1. Mn2V3Sb(PO4)6 (P1, triclinic): r²SCAN+U mean atomic volume 12.5 Å^3/atom
2. SrCaIrZn (R3m, rhombohedral): r²SCAN+rVV10 shear modulus μ 12.5 GPa, Young's modulus 33.0 GPa, Poisson's coefficient ν 0.32, crystal density 5.37 g/cc, hydrostatic bulk modulus 23.9 GPa, elastic anisotropy index Aᵁ 3.0
3. Hf2Rh5Sn (Pbam): r2SCAN mean atomic volume 15.8 Å^3/atom
4. Sr2CeZnS5 (Cmc21, orthorhombic): HSE06 calculated minimum direct energy gap 2.05 eV, calculated SOC-corrected band gap 1.72 eV, calculated smallest direct gap including spin–orbit coupling (SOC) 1.95 eV
5. Y3Ru2Ge2 (Pbcm, orthorhombic): r2SCAN 4p orbital population per Ge atom (occupied states) 3.0, mean energy of the filled germanium 4p states measured from the Fermi level -2.85 eV
6. YZr2As3 (Immm, orthorhombic): r2SCAN optical reflectivity R at 450 nm 38 %, optical reflectivity R at 550 nm 35 %, optical reflectivity R at 633 nm 32 %, optical reflectivity R at 650 nm 31 %
7. Fe5Ge2 (C2/m, monoclinic): r2SCAN Fe–Fe nearest-neighbor distance 2.48 Å, nearest-neighbour bond length d(Fe–Ge) 2.52 Å
8. Ba3InGe (Fmmm): r2SCAN saturation magnetisation μ_0M_s 0.015 T, spin polarization P at the Fermi energy 11 %
9. La6InTe5 (C2/m, monoclinic): r²SCAN+rVV10 compression modulus 56 GPa
10. InTaVO6 (C2/c): r²SCAN+U T_C 14 K, MFA critical temperature T_c 17 K, Weiss temperature 17 K, bandwidth of the spin-wave dispersion 13 meV, magnon stiffness 41 meV Å², exchange stiffness 0.16 pJ/m
11. Ca2Zn5Si (Cmcm, orthorhombic): r2SCAN optical reflectivity R at 450 nm 56 %, optical reflectivity R at 550 nm 59 %, optical reflectivity R at 633 nm 56 %, optical reflectivity R at 650 nm 57 %
12. Ag5AuTe4 (C2/m, monoclinic): r²SCAN+rVV10 4d orbital population per Ag atom (occupied states) 9.8, mean energy of the filled silver 4d states measured from the Fermi level -4.49 eV, 5d orbital population per Au atom (occupied states) 9.7, mean energy of the filled gold 5d states measured from the Fermi level -4.30 eV, 5s orbital population per Te atom (occupied states) 1.9, mean energy of the filled tellurium 5s states measured from the Fermi level -11.38 eV
13. BaPdAgIn (R3m, rhombohedral): r2SCAN absorptive part of the interband relative permittivity at 3 eV 4.8, absorptive part of the interband relative permittivity at 5 eV 4.0
14. La2CrO2Se2 (P-1, triclinic): r2SCAN net spin moment 0.00 μB/atom
15. Na2B29 (Imm2, orthorhombic): r2SCAN plasma frequency ω_p 1.95 eV, r.m.s. Fermi speed 3.43 ×10⁵ m/s, ρ·λ 46.6 ×10⁻¹⁶ Ω m², lowest plasma frequency ω_p 1.51 eV, maximum plasma energy ħω_p 2.46 eV, best-axis ρλ 32.4 ×10⁻¹⁶ Ω m²
16. Ni2Pd9Cu (P4/mmm, tetragonal): r2SCAN nearest-neighbour bond length d(Ni–Pd) 2.70 Å, Pd–Pd nearest-neighbor distance 2.71 Å, nearest-neighbour bond length d(Pd–Cu) 2.72 Å
17. YAg2ScO4 (P-3m1, trigonal): r2SCAN density of states effective mass for electrons 0.72 m_0, conduction-band effective DOS at 300 K 1.5e+19 cm⁻³, energy distance from the lowest conduction band to the next 1.12 eV, effective mass of a hole (m*_h) 2.1 m_0, effective hole mass for density of states calculations 8.8 m_0, N_v at 300 K 6.6e+20 cm⁻³
18. CoBe5 (F-43m, cubic): r2SCAN optical reflectivity R at 450 nm 43 %, optical reflectivity R at 550 nm 49 %, optical reflectivity R at 633 nm 44 %, optical reflectivity R at 650 nm 44 %
19. CaZnGe (P-6m2, hexagonal): r2SCAN stiffness matrix element C11 152 GPa, stiffness matrix element C12 32.7 GPa, stiffness matrix element C13 24.9 GPa, stiffness matrix element C33 72.2 GPa, stiffness matrix element C44 30.2 GPa
20. Rb6SnBr8 (R-3, rhombohedral): r²SCAN+rVV10 shifted to the HSE06 gap n(0) 1.76, optical dielectric constant 3.11, index of refraction n for 589 nm light 1.82, birefringence Δn at long wavelengths 0.004, birefringence at a wavelength of 589 nm 0.005, Abbe number 20
21. SrTiF6·2H2O (P21/c, monoclinic): r2SCAN energy spacing of the two uppermost valence bands 0.00 eV
22. Eu2Co(SO4)2(TeO3)2 (P-1, triclinic): r²SCAN+U 2p orbital population per O atom (occupied states) 4.9, mean energy of the filled oxygen 2p states measured from the Fermi level -3.58 eV
23. SrPd2SiAs (I4mm, tetragonal): r2SCAN principal EFG component V_zz at the Sr site -0.59 ×10²¹ V/m², electric field gradient asymmetry η at the strontium nucleus 0.00, magnitude of the Sr quadrupole coupling constant 4.36 MHz, highest Sr NQR frequency 0.726 MHz, principal EFG component V_zz at the Si site 2.39 ×10²¹ V/m², electric field gradient asymmetry η at the silicon nucleus 0.00
24. FrLiMgSe2 (I-4m2, tetragonal): r²SCAN+rVV10 nearest-neighbour bond length d(Li–Se) 2.59 Å, nearest-neighbour bond length d(Mg–Se) 2.59 Å, nearest-neighbour bond length d(Fr–Se) 3.84 Å